Calculated properties

Formula & Case & Method & Remark & Bond length averaged over the stretching bonds [Å] & Cartesian spring constant between the bonded atoms along the internuclear axis [eV/Å²] \\
\hline
α-cristobalite SiO2(101) surface with 4.9 single silanol groups per nm² & band of the Si-O stretch of OH bonded to Al and Si (one mode per cell) at the reacting site after the step O-SiMe3* + AlMe2(OiPr) → O-AlMe(OiPr)* + SiMe4 (earlier: SiMe3(NMe2) binds at O-H and loses NMe2 as HNMe2), 1.6 nm² cell & r2SCAN+rVV10 & the product may have lower forms & 1.689 & 17.4 \\